Calculations on 4H-carborundum [P63mc] (biaxial ε_∥ = -1.5%, (10-10) plane) with DFT-HSE06 yield a calculated VBM–CBM gap of 3.11 eV. Experimentally, unstrained SiC (4H, P63mc) has a band gap of 3.2 eV (300 K).

Calculations on LaCuO2 [P63/mmc] (biaxial ε_∥ = +0.5%, (0001) plane) with TM yield a calculated VBM–CBM gap of 2.35 eV.